Computed values

Compound  Space group  Functional  Electron MFP at room temperature from r²SCAN [nm]
La₂PtSi₃  P6/mmm  phonons alone in r2SCAN, at 300 K  3.9